First-principles data

Compound  System  Theory  Remark  Electron energy at the peak of the ionization cross section [eV]
gaseous GaCl(NH2)2  name: diamidochlorogallium  binary-encounter-Bethe (BEB) theory on G0W0 levels//ωB97X-D3(BJ)  not checked against measurements  76
gaseous AlMe(NH2)  name: amido(methyl)aluminium  binary-encounter-Bethe (BEB) theory on G0W0 levels//ωB97X-D3(BJ)  not checked against measurements  64